Calculated properties

| compound | symmetry | system | method | ⟨δ⟩ relative to Ru metal [mm/s] |
|---|---|---|---|---|
| ScNb3Ru4 | Pmmm | 99Ru Mössbauer spectrum | r²SCAN | 0.00 |
| Sc5TaRu6 | Cmmm | 99Ru Mössbauer spectrum | r²SCAN | -0.09 |
| NiRu4Ga5 | P4/mmm | 99Ru Mössbauer spectrum | r²SCAN | -0.59 |
| Y5Ru4Ag | P4/mmm | 99Ru Mössbauer spectrum | r²SCAN | -0.16 |